Formula	Space group	System	Theory	Remark	Result
defect complex of Sn_Ga and F near the interface of amorphous HfO2 on amorphous InGaZnO4	-	2.9 Å into the amorphous InGaZnO4 from interface 1	DFT (r2SCAN)	one site in one model; its depth differs with its charge; not checked against measurements	passivation reaction energy (negative if exothermic) exchanging atoms with F2 molecules (Fermi level at mid-gap of amorphous InGaZnO4) -2.32 eV; passivation reaction energy (negative if exothermic) from HF, releasing 1/2 H2 (Fermi level at mid-gap of amorphous InGaZnO4) 0.49 eV
dititanium nitride (Ti2N)	P42/mnm	iron substituting for titanium, rich limits set by the pure elements or spontaneous vacancies, ignoring other compounds	DFT (r2SCAN)	not checked against measurements	solution energy (Ti-rich, Fe from bulk Fe) 2.38 eV; solution energy (N-rich, Fe from bulk Fe) 0.18 eV
Ir(EtCp)(cod) adsorbed on Ir(211) precovered with 1.1 (EtCp) per nm²	-	1.82 nm² cell, cod: 1,5-cyclooctadiene	rev-vdW-DF2	this method missed its lab check on clean surfaces; the layer rearranges into a higher form than its reference, and a lower one may exist; an adsorbate's ring lies on the surface, and has nearly left its metal; the search may have missed a lower arrangement of the layer	adsorption energy (negative if bound) -3.69 eV; change in adsorption energy from the clean surface (positive if weaker) 0.66 eV
transition state for the gas-phase ligand-exchange reaction TaCl5 + GeH4 → TaHCl4 + GeH3Cl	-	singlet path	ωB97X-D3(BJ)	-	Ta-Cl distance (breaking bond) 2.51 Å; Ta-Cl Mayer bond order (breaking bond) 0.62; Ge-H distance (breaking bond) 1.82 Å; Ge-H Mayer bond order (breaking bond) 0.34; Ta-H distance (forming bond) 1.83 Å; Ta-H Mayer bond order (forming bond) 0.54
clean Pd(111)	-	surface Pd atom (bonded to 9 Pd, and to Xe of the adsorbate; level with the adsorbate-free surface's top heavy atom) beside reacted XeF2 (split into Xe (on Pd) and 2 × F (on Pd)), coverage 0.95 per nm²	r2SCAN ΔSCF on r2SCAN+rVV10 geometries	its lab check passed, but had no case like this; other products may be lower	core-level Pd 3d5/2 binding energy (from the Fermi level, calibrated to one measured line) 334.91 eV; core-level Pd 3d5/2 binding-energy shift (relative to the substrate's own line) -0.17 eV; initial-state part of the Pd 3d5/2 shift (relative to the substrate's own line) -0.31 eV; final-state (screening) part of the Pd 3d5/2 shift (relative to the substrate's own line) 0.14 eV
slab of hexagonal wurtzite AlN(0001) in contact on both sides with the (0001) surface of short-circuited ruthenium electrodes	-	8 cation planes thick, hcp Ru strained to fit the film, abrupt single-domain model, with 1 N added for each outermost cation at its top interface, polarized toward the top interface, planes counted from the interface that the polarization points away from	r2SCAN+rVV10	not checked against measurements	density of states at the Fermi level in cation plane 1 0.0074 per eV per cation; density of states at the Fermi level in cation plane 2 0.00077 per eV per cation; density of states at the Fermi level in cation plane 3 7.9e-05 per eV per cation; density of states at the Fermi level in cation plane 4 8.8e-06 per eV per cation; density of states at the Fermi level in cation plane 5 9.5e-06 per eV per cation; density of states at the Fermi level in cation plane 6 9e-05 per eV per cation
adsorbate-free α-Al2O3(0001)	-	band of the antisymmetric Al-O stretch of O bonded to three Al and Hf (mixed with the symmetric Hf-O stretch of O bonded to three Al and Hf; Al-O stretch of O bonded to three Al and Hf; one mode per cell) at the reacting site after the step HfCl4 → HfCl3* + Cl*, 1.4 nm² cell	rev-vdW-DF2	such values missed their lab check in r2SCAN+rVV10; other bonds also changed, which the equation doesn't show; the product may have lower forms	harmonic wavenumber 777 cm-1
NH3-facilitated water attack on cluster-modeled SiGe (Ge(OH)3-SiH3) with Ge-Si bond rupture in an aqueous medium	-	3 further explicit waters, etchant at 1 mol/L, associative path	ωB97M-V/SMD//B3LYP-D4	this method missed its lab check; the change with temperature is unreliable; ωB97M-V's barriers for Ge and SiGe are far above those from measured etch rates	Gibbs energy barrier at 80 °C (largest rise from the reactants or any minimum reached first) 131.5 kJ/mol; log10 of the Eyring rate per bond in s⁻¹ (80 °C, 1 mol/L of etchant) -6.6
(100) face of silicon in the 2×1 reconstruction, with each dimer passivated by one NH2 and one H and NH2 confined to one side of the row	-	etch step (*Si)2(*SiH)Si(NH2) + HBr(g) → (*Si)2(*SiH)SiBr + NH3(g) (HBr replacing NH2), 1.18 nm² cell	HSE06-D3(BJ)//r2SCAN+rVV10 with a CCSD(T) cluster correction	r2SCAN+rVV10 missed its lab check on barriers; a higher saddle may lie on the way; a lower path may exist; the saddle covers only a later part of the step; the saddle covers only part of the step	reverse barrier (from the adsorbed products) 0.53 eV
the reaction Rh(acac)3* → Rh(CH3C(O)CHC(CH2)O)(acac)2* + H* on Rh(211) precovered with 1.1 acac per nm²	-	1.78 nm² cell, acac: acetylacetonate	harmonic transition-state theory on rev-vdW-DF2	this method missed its lab check on clean surfaces' barriers; the barrier may be too high, as the path starts above the reactants' lowest state; any barrier to entering the layer is left out; may be too fast, as any rise to the separated fragments isn't counted	log10 of the reaction probability per collision from the gas (300 °C, if the layer doesn't block it) 0.0
rutile stannic oxide	-	pair made of zinc substituting for tin and zinc substituting for tin, charge -3, spin 1/2, about Cs symmetry, nucleus: Sn with 6 O at 2.00 to 2.10 Å, 2.1 Å from the atom with the most spin	hybrid DFT (HSE06)	the isotropic part lacks core polarization	principal ¹¹⁹Sn hyperfine value (smallest in size) 215 MHz; principal ¹¹⁹Sn hyperfine value (middle in size) 219 MHz; principal ¹¹⁹Sn hyperfine value (largest in size) 243 MHz
zircon-type ZrSiO4	-	silicon–oxygen divacancy, charge -1, spin 1/2, about C1 symmetry, nucleus: Zr with 8 O at 2.00 to 2.40 Å, 2.15 Å from the atom with the most spin	DD-PBE0 on HSE06 geometries	this charge is never the stable one	quadrupole coupling eQVzz/h of ⁹¹Zr 15.1 MHz; net spin on the atom (in its Voronoi cell) -0.006 electrons
baddeleyite-type hafnium dioxide	-	pair made of titanium substituting for hafnium and carbon substituting for oxygen, charge +1, spin 1/2, on the O site with 3 Hf at a mean 2.08 Å, about C1 symmetry, nucleus: Ti with 1 C at 1.96 Å and 6 O at 1.99 to 2.23 Å, part of the defect, 1.96 Å from the atom with the most spin	PBEsol on HSE06 geometries	not checked against measurements; this charge is never the stable one	quadrupole coupling eQVzz/h of ⁴⁷Ti -32.6 MHz
scission of surface-bound Ru(PF3)4 into surface-bound Ru(PF3)3 and PF3 on the Al/Ru termination of RuAl(110)	-	-	r2SCAN+rVV10//rev-vdW-DF2	this method puts whole depositions too far uphill; the slab's lower magnetic state isn't used	reaction energy (each species adsorbed separately) -0.70 eV
one adsorbed Al atom at an A-type step (square microfacet) of Al(111) with an alternating Al–Cu step edge	-	-	transition-state theory on PBEsol with r2SCAN+rVV10's prefactor	the same calculation in r2SCAN+rVV10 missed its lab check on barriers; the added element's arrangement is assumed; the prefactor is assumed, and may be tenfold off; only a scale, as the barrier is under 3 kT	rate per path of descending the step by exchange (25 °C) 3.4e+12 s⁻¹; rate per path of descending the step by exchange (100 °C) 3.4e+12 s⁻¹; rate per path of descending the step by exchange (250 °C) 3.4e+12 s⁻¹; rate per path of descending the step by exchange (400 °C) 3.4e+12 s⁻¹
bare C54-phase TiSi2(001)	-	surface Ti atom (bonded to H and 8 Si, and to Si of the adsorbate; 0.1 Å above the adsorbate-free surface's top heavy atom) beside intact adsorbed SiH3(NiPr2), coverage 0.64 per nm²	r2SCAN ΔSCF on r2SCAN+rVV10 geometries	its lab check passed, but had no case like this; the thin slab distorts; the surface is metastable, as it has a lower form; its calibration, in a metal, may not carry over; a bond of the surface opens	core-level Ti 2p3/2 binding energy (from the Fermi level, calibrated to one measured line) 453.86 eV
ordered Hf0.5Zr0.5O2	Pc	yttrium substituting for hafnium, polar orthorhombic phase, Hf and Zr in alternate (001) planes, charge 0, spin 1/2, about C1 symmetry, nucleus: Hf with 7 O at 2.02 to 2.22 Å, 2.21 Å from the atom with the most spin	PBEsol on HSE06 geometries	a lower, rearranged state exists; the defect's images may have set the spin's place; the isotropic part lacks core polarization	isotropic ¹⁷⁷Hf hyperfine coupling a -16.2 MHz; axial ¹⁷⁷Hf hyperfine coupling b (A∥ = a + 2b) -0.39 MHz
amorphous Ni50Ta50 with one Ni atom replaced by Nb	-	mean over sites	PBEsol on r2SCAN geometries	not checked against measurements; a learned potential made the glass; only 2 sites gave a value	substitution energy (against bulk Nb and bulk Ni) 1.14 eV
the aqueous oxidation of the Si-H bond of Si(SiH3)(OH)2-H (a cluster model of silicon) by H2O2 with F⁻	-	3 further explicit waters, etchant at 1 mol/L, its parts already together, multistep oxidation	DLPNO-CCSD(T)/CBS//B3LYP-D4 plus ωB97M-V/SMD solvation	this method missed its lab check	Gibbs energy of the reactant complex relative to the separated reactants (25 °C) 8.3 kJ/mol; Gibbs energy of the first transition state relative to the separated reactants (Si-O forms and 2 H transfers, 25 °C) 88.6 kJ/mol; Gibbs energy of the intermediate relative to the separated reactants (adduct, 25 °C) 42.2 kJ/mol; Gibbs energy of the second transition state relative to the separated reactants (H-O forms, Si-H breaks, O-O breaks and 2 H transfers, 25 °C) 92.3 kJ/mol; Gibbs energy of the product complex relative to the separated reactants (25 °C) -445.0 kJ/mol
PZT 50/50 (Pb2ZrTiO6)	R3m	silver substituting for lead, on the 3a site with 9 O neighbours at a mean 2.77 Å	DFT (r2SCAN)	-	distance from the Ag atom to its nearest neighbour, O (charge +1) 2.00 Å; displacement of the Ag atom from the lattice site (charge +1) 1.38 Å; distance from the Ag atom to its nearest neighbour, O (charge 0) 2.16 Å; displacement of the Ag atom from the lattice site (charge 0) 0.43 Å; distance from the Ag atom to its nearest neighbour, O (charge -1) 2.55 Å; displacement of the Ag atom from the lattice site (charge -1) 0.23 Å
La-doped polar orthorhombic HfO2 (Pca2₁) with La on 12.5% of cation sites and charge-compensating vacancies on 3.12% of O sites	-	clamped to the polar phase's (111) plane at +2% biaxial strain, in its own lowest orientation, one quasi-random Hf28La4O62 cell	DFT (LDA)	not checked against measurements; the best-oriented polar phase is strongly distorted	shortest edge of the pseudocubic cell 5.125 Å; middle edge of the pseudocubic cell 5.130 Å; longest edge of the pseudocubic cell 5.215 Å
the reaction AlCpCl* → AlCl* + (Cp)* on Al/Ir-terminated IrAl(110)	-	-	harmonic transition-state theory on optB88-vdW//rev-vdW-DF2	the same calculation in rev-vdW-DF2 missed its lab check on barriers; an adsorbate's ring lies on the surface, and has nearly left its metal	log10 of the forward rate constant in s⁻¹ (200 °C) 9.4; log10 of the forward rate constant in s⁻¹ (300 °C) 10.2; log10 of the forward rate constant in s⁻¹ (400 °C) 10.7
oxygen vacancy with an added hydrogen atom near the interface of orthorhombic Hf0.5Zr0.5O2(100) deposited on amorphous SiO2	-	5.7 Å into the amorphous SiO2 from interface 1	DFT (r2SCAN)	one site in one model; includes a wider rearrangement of the stack; not checked against measurements	passivation reaction energy (negative if exothermic) exchanging atoms with H2 molecules (Fermi level at mid-gap of orthorhombic Hf0.5Zr0.5O2) -0.39 eV
wurtzite gallium(III) nitride	P63mc	pair made of manganese substituting for gallium and fluorine substituting for nitrogen, in its lowest form at each charge	hybrid DFT (HSE06)	not checked against measurements	lowest principal value of the elastic dipole (positive if it expands the crystal) (charge +2, Fermi level at the valence band top) 0.9 eV; middle principal value of the elastic dipole (positive if it expands the crystal) (charge +2, Fermi level at the valence band top) 12.4 eV; highest principal value of the elastic dipole (positive if it expands the crystal) (charge +2, Fermi level at the valence band top) 15.1 eV
(Mg, Ti)-codoped w-AlN with Mg on 8.33% and Ti on 8.33% of cation sites	-	(0001) film at +1% biaxial strain, one quasi-random Al40Mg4Ti4N48 cell, uniform polarization reversal through the layered hexagonal structure	HSE06 on r2SCAN+rVV10 geometries	-	calculated band gap (at the transition state) 2.22 eV
zirconium disilicide (ZrSi2)	Cmcm	dissolved Ga, rich limits set by the pure elements or spontaneous vacancies, ignoring other compounds	DFT (r2SCAN)	this method missed its lab check	equilibrium activation energy of diffusion by Si vacancies, from its most stable site (Zr-rich) 1.42 eV; equilibrium activation energy of diffusion by Si vacancies, from its most stable site (Si-rich) 2.22 eV
carbon interstitial close to the amorphous SiO2/amorphous InGaZnO4 interface	-	1.4 Å into the amorphous InGaZnO4 from interface 2, bonded to 1 Ga + 2 O at charge +2, bonded to 2 O + 1 Zn at charge 0	hybrid DFT (HSE06)	one site in one model; a metastable level; includes a wider rearrangement of the stack; the defect moves or rebonds away from this site; not converged with the cell's size; this method missed its lab check; includes rebonding	vertical level above valence band of amorphous InGaZnO4 (charge +1 to 0) 3.08 eV; relaxation energy after the vertical transition (charge +1 to 0) 1.64 eV; vertical level above valence band of amorphous InGaZnO4 (charge 0 to +1) 0.20 eV; relaxation energy after the vertical transition (charge 0 to +1) 1.23 eV; mass-weighted displacement ΔQ between the charge states (+1/0) 13.4 amu^½ Å
amorphous HfSiO4	-	reaction Si-O + CH3OH → Si-OCH3 + H-O of one molecule with one Si-O bond, at one 1.63 Å bond picked as typical, with the attacked Si bonded to 4 O, and the leaving O to 1 Si and 1 Hf at an angle of 137° to the bond	PBE0-D3(BJ) on r2SCAN+rVV10 geometries	a learned potential made the glass; the highest of 2 saddles; the attacked bond doesn't fully break; a higher saddle may lie on the way	calculated gap of the cell at Γ (at the transition state) 6.29 eV
free sheet of graphene	-	one impact of a neutral 50 eV Ar atom, incident along the normal, aimed at a point 0.1 Å from the middle of the widest gap between the top atoms, on a line that passes 1.32 Å from C at the top and 1.36 Å from C at the top, slab at 0 K	r2SCAN molecular dynamics	not checked against measurements; one trajectory, not a mean	kinetic energy of the reflected Ar 2.00 eV; share of its energy that the reflected Ar keeps 4.0 %; exit angle of the reflected Ar (from the normal) 20 degrees; scattering angle of the reflected Ar (from its incident direction) 160 degrees
tantalum mononitride (TaN)	P-62m	vacancy-mediated migration of lithium, on Ta's site, paired with a vacancy of Ta	PBEsol on r2SCAN geometries	the same calculation in r2SCAN missed its lab check; may not be converged with the cell's size; a structure wasn't relaxed in its final electronic state	activation energy of diffusion at a fixed vacancy concentration 4.70 eV
amorphous InZnO_x (In/Zn = 5/1)	-	O atom (bonded to 1 In and 3 Zn; 2.82 Å from the defect) at an O vacancy holding one H (charge +1; as H on metal; the missing O was bonded to 3 In; nearest metals In at 2.0 Å, In at 2.0 Å, In at 2.2 Å, Zn at 3.3 Å and In at 3.6 Å)	DFT (r2SCAN)	such values missed their lab check; a learned potential made the glass	quadrupole coupling C_Q of ¹⁷O -2.40 MHz; field-gradient asymmetry η 0.68
gaseous AlMe3(py)	-	name: trimethyl(pyridine)aluminium	binary-encounter-Bethe (BEB) theory on Hartree-Fock orbitals with an ωB97M-V threshold	this method missed its lab check	peak total electron-impact ionization cross section 24.0 Å²